Calculated properties

ωB97X-D3(BJ) run on protolytic elimination of HF from NbF4I + HI to form NbF3I2 in the gas phase finished: new Nb–I bond length in the first product = 2.60 Å, BO_Mayer(Nb–I) of the new bond in product 1 = 1.22, q_Nb (Hirshfeld, product 1) = 0.82 e, H-F bond length in the second product (bond formed by the reaction) = 0.93 Å, MBO(H–F) for the new bond in the second product = 0.97